Compound  Symmetry  System  Theory  Remark  Result  experiment
BiAuF4  Cmmm  -  DFT (r2SCAN)  -  computed band gap 0.8 eV  -
TaN  P6_3mc  -  DFT (r2SCAN)  -  formation energy -0.9 eV per atom  TaN (phase not stated): formation enthalpy -1.307 eV/atom (298 K)
ordered MoS1.5Te0.5  P3m1  -  hybrid DFT (HSE06)  -  computed smallest direct gap 1.148 eV  -
PtZrSe4  P-3m1  -  GFN1-xTB (tight binding)  doubtful: it relaxed to a cell whose proportions differ from the given one's by over 8%; without LO-TO splitting  highest zone-center phonon 219 cm⁻¹  -
ReMo2S3Se3  -  ultrathin sheet  DFT-PBE  -  lattice constant a 3.243 Å; lattice constant b 17.08 Å; mean distance to the nearest neighbour 2.440 Å; height between the outermost atoms 3.404 Å; shortest distance from Re to its first shell of neighbours 2.405 Å; longest distance from Re to its first shell of neighbours 2.542 Å  -
GaAs  -  +2% (110) biaxial strain, out-of-plane dimension fixed  DFT-PBE  -  energy relative to the unstrained cell 8.459 meV/atom; mean in-plane stress, positive in tension 2.742 GPa  -
HfW3Si8  Cmmm  -  DFT-PBEsol  -  formation energy -0.4 eV per atom  -
monoclinic Ga2O3  -  uniaxial strain ε = +1% along [010]  HSE06@PBE  -  computed smallest direct gap 3.607 eV  unstrained Ga2O3 (β, C2/m): smallest direct gap 4.9 eV (ARPES)